Simulation summary

Task: estimate the r²SCAN result for Na2O (Fm-3m).
Answer: magnetic moment per atom 0.0 μB per atom

Task: estimate the r2SCAN+rVV10 result for the (021) surface of AlSb (Pbam).
Answer: E_surf 0.7 J m⁻²